Computed values

According to DFT (r2SCAN), B2 cobalt monosilicide (remark: doubtful: it includes the strain energy of another functional's geometry) has an energy relative to the P213 phase of 153.6 meV per atom.

According to DFT (r2SCAN), NiSi (nickel monosilicide) [P63/mmc] (starting model isostructural with NiAs) (remark: doubtful: it includes the strain energy of another functional's geometry) has an energy relative to the P213 phase of -12.73 meV per atom.